First-principles data

We ran rev-vdW-DF2//r²SCAN+rVV10 on the reaction O-AlMe(OiPr)* + H2 → O-AlH(OiPr)* + CH4 (co-reactant's ligand exchange; following O-H* + AlMe2(OiPr) → O-AlMe(OiPr)* + CH4; the grafted Al is bonded to one O and one OH of the surface) on α-cristobalite SiO2(101) at a hydroxyl coverage of 4.9 nm⁻² (one OH per silanol Si) (cell area 1.63 nm²) (remark: not checked against measurements) and found that its binding energy of the reactant to the surface (negative if bound) is -0.07 eV, its overall reaction energy ΔE (isolated reactants → isolated products) is -0.17 eV, its reaction energy from isolated reactants to adsorbed products (before desorption) is -0.32 eV and its desorption energy E_des of the gaseous product is 0.16 eV.

When Sb on Ge's site next to a vacancy of Ge in diamond-cubic Ge (space group Fd-3m) (at the measured lattice, charge 0, spin 1/2, about Cs symmetry, nucleus: Ge with 3 Ge at 2.45 Å and 1 Sb at 2.66 Å, 6.06 Å from the atom with the most spin) is calculated with HSE06 (remark: the isotropic part lacks core polarization), the isotropic ⁷³Ge hyperfine constant is -13.8 MHz and the uniaxial part (A∥ − A_iso)/2 of the Ge-73 hyperfine tensor is -1.65 MHz.

We ran RPBE//r²SCAN+rVV10 on the etch step *Ru + *Br → RuBr(g) (the Ru is an adatom, and takes Br from the terrace) on Ru(10-10) with 1.1 Br/nm² on the terrace (0.92 nm² supercell) (remark: not checked against measurements; another form of the site takes a further ligand with no barrier; its electronic state is in doubt; r2SCAN+rVV10's magnetism here may be an artefact) and found that its ΔE_rxn (to adsorbed products) is -0.03 eV.

We ran r²SCAN+rVV10//rev-vdW-DF2 on H loss from adsorbed CH3OH to give CH3O* and H* on Mo(321) after preadsorption of 2.4 C5H5 per nm² (supercell area of 1.67 nm²) (remark: the same calculation in rev-vdW-DF2 missed its lab check on clean surfaces' barriers; the layer has a lower arrangement that the search missed) and found that its transition-state energy relative to the adsorbed reactant is 0.28 eV and its reverse activation barrier from the separately adsorbed products is 2.12 eV.

We ran transition-state theory on PBEsol with r²SCAN+rVV10's prefactor on a single Zr adatom at a close-packed step of W(110) (remark: the same calculation in r2SCAN+rVV10 missed its lab check on barriers) and found that its single-path hop rate of a step-attached adatom along the step foot at 25 °C is 240 s⁻¹, its single-path hop rate of a step-attached adatom along the step foot at 100 °C is 25000 s⁻¹, its single-path hop rate of a step-attached adatom along the step foot at 250 °C is 4.8e+06 s⁻¹ and its single-path hop rate of a step-attached adatom along the step foot at 400 °C is 9e+07 s⁻¹.

We ran r²SCAN on HSE06 geometries on an osmium dopant on an indium site in bixbyite diindium trioxide (charge +3, spin 1, on the In site with 6 O at a mean 2.19 Å, about C2 symmetry, nucleus: O with 1 Os at 1.87 Å and 3 In at 2.34 to 2.43 Å, 1.87 Å from the atom with the most spin, mean of 2 alike) and found that its ¹⁷O quadrupolar coupling constant CQ is 3.79 MHz and its ∫(ρ↑ − ρ↓) dV over the atom's Voronoi cell is 0.144 electrons.

When MoBr4* on Mo3Si(110) (Si-terminated) with 14.8 H per nm² pre-adsorbed (supercell area of 1.35 nm²) is calculated with rev-vdW-DF2 (remark: this method missed its lab check on clean surfaces; the layer rearranges into a higher form than its reference, and a lower one may exist; an adsorbed state may be short-lived; it may split as it lands), the shift in adsorption energy vs. the clean surface (positive if weaker) is 0.53 eV.

We ran r²SCAN+rVV10 on a surface Si atom (bonded to Si and 2 Ge, and to O of the adsorbate; 2.7 Å below the adsorbate-free surface's top heavy atom) beside intact adsorbed O2 on Si0.5Ge0.5(100)(2×1) surface with one chlorine atom bonded to each end of every dimer (surface coverage 0.82 nm⁻²) (remark: one random arrangement of the alloy; at best metastable, as a reacted form is lower; a bond of the surface opens) and found that its silicon–silicon bond length is 2.38 Å, its shortest Si–Ge bond length is 2.39 Å, its longest Si–Ge bond is 2.42 Å and its Si–O bond length to the adsorbate is 1.76 Å.